When BaCdISb [#166] is calculated with r²SCAN+rVV10, the theoretical least direct gap with spin-orbit coupling is 0.26 eV.
We ran r²SCAN on Co6IrPt [P-6m2] and found that its shear modulus is 90.9 GPa, its Young's modulus is 242 GPa, its Poisson ratio is 0.33, its density is 13 g/cm³, its hydrostatic bulk modulus is 240 GPa and its universal anisotropy index is 0.27.